Pd2SrSb2 (P4/nmm) / r2SCAN / density: 7.70 g/cm³ / energy above competing phases: -26 meV/atom / cohesive energy: 3.85 eV/atom / states at Fermi level: 0.41 per eV per atom
Sr3RuO6 (P21/c) / r2SCAN / density: 5.25 g/cm³ / energy above competing phases: 25 meV/atom / cohesive energy: 5.20 eV/atom / states at Fermi level: 0.36 per eV per atom
Zr3Sc4O12 (R3) / r2SCAN / density: 4.84 g/cm³ / energy above competing phases: 13 meV/atom / cohesive energy: 7.33 eV/atom
ZnTe (F-43m) / r2SCAN / density: 5.60 g/cm³ / energy above competing phases: -403 meV/atom / cohesive energy: 2.43 eV/atom; vs lab value: density = 5645 kg/m³ (sphalerite), cohesive energy = 109 kcal/mol, or 2.36 eV per atom
Ti3N2 (R-3c) / PBEsol / density: 5.23 g/cm³ / energy above competing phases: 44 meV/atom / states at Fermi level: 0.39 per eV per atom
Sn4SbTe5 (I4/mmm) / r²SCAN+rVV10 / density: 6.51 g/cm³ / energy above competing phases: 43 meV/atom / cohesive energy: 3.12 eV/atom / states at Fermi level: 0.23 per eV per atom
HfZr5N5 (C2/m) / r2SCAN / density: 8.13 g/cm³ / energy above competing phases: 15 meV/atom / cohesive energy: 7.13 eV/atom / states at Fermi level: 0.40 per eV per atom
BaRb2O2 (P-3m1) / r²SCAN+rVV10 / density: 4.67 g/cm³ / energy above competing phases: 48 meV/atom / cohesive energy: 3.68 eV/atom
TlIn5S8 (Cm) / r²SCAN+rVV10 / density: 5.23 g/cm³ / energy above competing phases: 4 meV/atom / cohesive energy: 3.63 eV/atom
IrCs2OCl5 (Cmcm) / r2SCAN / density: 4.17 g/cm³ / energy above competing phases: 33 meV/atom / cohesive energy: 3.40 eV/atom
Pd5TiSi (P4/mmm) / r2SCAN / density: 9.66 g/cm³ / energy above competing phases: -25 meV/atom / cohesive energy: 4.96 eV/atom / states at Fermi level: 0.28 per eV per atom
Rh2Pr2Ge (C2/c) / r2SCAN / density: 8.68 g/cm³ / energy above competing phases: 27 meV/atom / states at Fermi level: 0.73 per eV per atom
Li3BO3 (P21/c) / r²SCAN+rVV10 / density: 2.22 g/cm³ / energy above competing phases: -75 meV/atom / cohesive energy: 5.24 eV/atom
VTaO5 (P212121) / r²SCAN+rVV10 / density: 4.65 g/cm³ / energy above competing phases: -16 meV/atom / cohesive energy: 6.77 eV/atom
Sc6Ni2Sn (Immm) / r2SCAN / density: 4.55 g/cm³ / energy above competing phases: 13 meV/atom / cohesive energy: 4.53 eV/atom / states at Fermi level: 0.52 per eV per atom
Al5Sc3O12 (Ia-3d) / r2SCAN / density: 3.86 g/cm³ / energy above competing phases: 27 meV/atom / cohesive energy: 6.69 eV/atom
In2Y4O (P21/m) / r2SCAN / density: 5.39 g/cm³ / energy above competing phases: 40 meV/atom / cohesive energy: 4.75 eV/atom / states at Fermi level: 0.33 per eV per atom
CaY2Te4 (Pnma) / r2SCAN / density: 5.16 g/cm³ / energy above competing phases: 25 meV/atom / cohesive energy: 4.51 eV/atom
ZnCd2Hg2Te5 (C2) / r2SCAN / density: 6.52 g/cm³ / energy above competing phases: 6 meV/atom / cohesive energy: 2.00 eV/atom
cubic RbClO4 (F-43m) / r2SCAN / density: 2.78 g/cm³ / energy above competing phases: 72 meV/atom / cohesive energy: 2.89 eV/atom; vs lab value: RbClO4 (orthorhombic, Pnma): density = 3.014 g/cm³ (single crystal)
HgAg2SiO4 (Fmm2) / r²SCAN+rVV10 / density: 7.48 g/cm³ / energy above competing phases: 81 meV/atom / cohesive energy: 4.16 eV/atom
InCa3 (P63/m) / r2SCAN / density: 2.83 g/cm³ / energy above competing phases: 22 meV/atom / cohesive energy: 2.53 eV/atom / states at Fermi level: 0.61 per eV per atom
CrPb3O6 (Cmc21) / r²SCAN+U / density: 7.37 g/cm³ / energy above competing phases: 20 meV/atom
CuZr2Si2 (C2/m) / r2SCAN / density: 6.14 g/cm³ / energy above competing phases: 7 meV/atom / cohesive energy: 5.73 eV/atom / states at Fermi level: 0.42 per eV per atom
PtMg2Si (P63/mmc) / r2SCAN / density: 6.70 g/cm³ / energy above competing phases: -12 meV/atom / cohesive energy: 4.11 eV/atom / states at Fermi level: 0.20 per eV per atom
MgCa3O (Pm-3m) / r2SCAN / density: 2.19 g/cm³ / energy above competing phases: 84 meV/atom / cohesive energy: 3.40 eV/atom / states at Fermi level: 0.52 per eV per atom
CaNi3C4O12 (R32) / r²SCAN+U / density: 3.80 g/cm³ / energy above competing phases: 22 meV/atom
ZnRu5V4 (P4/mmm) / r2SCAN / density: 9.61 g/cm³ / energy above competing phases: 19 meV/atom / cohesive energy: 5.51 eV/atom / states at Fermi level: 0.73 per eV per atom
Ho3Ca2Se6 (C2/m) / r²SCAN+rVV10 / density: 6.07 g/cm³ / energy above competing phases: 4 meV/atom / states at Fermi level: 0.23 per eV per atom
Pd6Fe7 (Pbam) / r2SCAN / density: 9.73 g/cm³ / energy above competing phases: 59 meV/atom / cohesive energy: 4.45 eV/atom / states at Fermi level: 0.45 per eV per atom
Zn2Cu6Ge (P-1) / PBEsol / density: 8.86 g/cm³ / energy above competing phases: 21 meV/atom / states at Fermi level: 0.27 per eV per atom
V2Mg4O9 (P-3c1) / r²SCAN+U / density: 3.83 g/cm³ / energy above competing phases: 66 meV/atom